Computed values

compound & symmetry & functional & calculated energy band gap [eV] \\
\hline
PuAlO₃ & Pm3̄m & HSE06 & 2.64 \\
RuCuKF₆ & C2 & HSE06 & 2.25 \\
Na4Mn2O5 & Fddd & HSE06 & 3.58 \\
BiGaBa₄ & C2/c & r2SCAN & 0.00 \\